Calculations on wurtzite AlN alloyed with Ca and Si at 8.33% and 8.33% of the cation sites, respectively ((0001) film at -2% biaxial strain, one quasi-random Al40Ca4Si4N48 cell) with r2SCAN+rVV10 (remark: this method missed its lab check) yield a piezoelectric coupling coefficient kt^2 of 3.8 %.
With r2SCAN+rVV10, we obtain for Lu-substituted wurtzite GaN (33.3% cation-site substitution) ((0001) film at -2% biaxial strain, one quasi-random Ga32Lu16N48 cell) (remark: not checked against measurements) a piezoelectric coupling coefficient kt^2 of 4.6 %.